At the RPBE on r2SCAN geometries level, Mo diffusion by exchange with a vacancy in Al3Sc (space group Pm-3m) (Al-site substitutional–vacancy pair, vacancy also on the Al site) (remark: not checked against measurements; activation energies built on it missed their lab check) shows an Em (3D) of 1.90 eV and a highest saddle-point energy for solute jumps, relative to the most stable solute–vacancy pair of 1.90 eV.